DFT results

a-SiO2 (4.1 OH/nm²), reaction O-[C3H9Si]* + Si2Cl6 → O-Si(SiCl3)Cl2* + [C3H9Si]Cl at a full inhibitor layer of (dimethylamino)trimethylsilane (bound by SiMe3(NMe2) + H* → SiC3H9* + C2H7N; 2.8 per nm²), less one molecule per cell,, 1.45 nm² supercell, gas pressure 10 Pa by transition-state theory on optB88-vdW//r²SCAN+rVV10 (remark: not checked against measurements; a higher saddle may lie on the way; one patch of a glass that a learned potential made; the slab has a lower form; with estimated vibrations) -> lg(r_net / s⁻¹) per site, competing pathways excluded, T = 250 °C -17.5, lg(r_net / s⁻¹) per site, competing pathways excluded, T = 400 °C -13.9, lg(r_net / s⁻¹) per site, competing pathways excluded, T = 550 °C -11.6